Computed values

Within r²SCAN+rVV10//rev-vdW-DF2, the reaction Al(CH3)3Cl* + MoOCl3* → Al(CH3)2Cl* + MoO(CH3)Cl3* on Mo(321) (remark: the same calculation in rev-vdW-DF2 missed its lab check; only an estimate, as no saddle converged; further bonds break past the saddle) is found to have a ΔE‡ from the separately adsorbed reactants of 0.89 eV.